Computed values

According to PET-OMAD-S (machine-learned potential), zinc-blende AlP (F-43m) has a shear modulus (Hill average) of 42.97 GPa, a Young's modulus (Hill average) of 109.9 GPa, an elastic constant C11 of 121.3 GPa, an elastic constant C12 of 63.66 GPa, an elastic constant C44 of 56.20 GPa and a Poisson's ratio (Hill average) of 0.279.
According to GFN1-xTB (tight binding), In2Ga2As3Sb (R3m) (uniaxial [0001] strain of +0.75%) has an energy relative to the unstrained cell of 0.358 meV/atom and a uniaxial stress, positive in tension of 0.585 GPa.
According to DFT (PBEsol), intermetallic Ni3Au2Cd3 (Pmmm) (+1.6% (001) biaxial strain) (remark: doubtful) has a density of states within about 0.2 eV of the Fermi level of 0.425 states/eV per atom.
At the DFT (PBE) level, HfGeO4 (P2/c) shows a mean electron mass of 0.56 electron masses.
At the rSCAN level, Pb2SnSe3 (I4/mmm) (at 4 GPa) shows a volume of 26.7 Å³ per atom.
At the DFT (PBE) level, Li2GeS3 (Cc) ([001], [010] shear strain component = +1.12%) shows a mean distance to the nearest neighbour of 2.281 Å, a shortest distance from S to its first shell of neighbours of 2.184 Å and a longest distance from S to its first shell of neighbours of 2.622 Å.
At the DFT (PBE) level, cesium rubidium chloride (Cs3RbCl4) (P4/mmm) shows an energy relative to the Cmmm order with 33% unlike pairs of 0.392 meV/atom.
According to DFT (PBE), CuIn2Se3Br (P1) (uniaxial [100] strain of +2%, laterally clamped) has a mean electron mass of 0.17 electron masses.
At the PET-MAD-S 1.6 (machine-learned potential) level, alpha-Ta2C (P-3m1) (-0.5% biaxial strain in the (0001) plane) shows an energy relative to the unstrained cell of 1.026 meV/atom and a mean in-plane stress, positive in tension of -2.327 GPa.
At the DFT (PBE) level, intermetallic Ag5AuIn2 (C222) (uniaxial [010] strain of +1.6%) (remark: doubtful: the k-mesh, or the interpolation on it, may be too coarse) shows a density of states within about 0.2 eV of the Fermi level of 0.287 states/eV per atom.
According to PET-OMat-S (machine-learned potential), zirconium titanium vanadium silicide (ZrTiVSi3) (Amm2) (remark: without LO-TO splitting) has a top optical phonon of 373 cm⁻¹.
At the PBEsol+D3(BJ) level, In3GaN4 (P3m1) shows a volume of 14.2 Å³ per atom.